Compound  Symmetry  System  Method  Remark  Result
WMoTe4  P-6m2  +1% biaxial strain in the (0001) plane  rev-vdW-DF2  -  volume 25.8 A^3/atom
PdTaNbSe6  Cm, #8  +1.5% biaxial strain in the (001) plane, other dimensions held  rVV10  -  calculated Eg 0.00 eV
Hf2ZrS6  -  2D form, -2% biaxial strain in its plane  PBEsol  doubtful  ΔE vs. the undeformed cell 9.920 meV per atom
FePtPd  Imm2, #44  -  EAM (force field)  without LO-TO splitting  maximum zone-center phonon frequency (no LO-TO splitting) 220 1/cm
W3SeO12  Pmm2, #25  -  r2SCAN  -  me* 0.59 mₑ
CoV2S2Se2  Cm, #8  -  LDA  -  a 12.03 angstrom; lattice constant b 3.226 angstrom; lattice parameter c 5.826 angstrom; ρ_calc 6.269 g/cc; average nearest-neighbour interatomic distance 2.292 angstrom; β (conventional cell) 116.2 deg
HgZnSSe  P3m1, #156  -  HSE06  -  calculated Eg 0.65 eV
L12 LaPd3  Pm-3m, #221  -  r2SCAN  without LO-TO splitting  maximum zone-center phonon frequency (no LO-TO splitting) 151 1/cm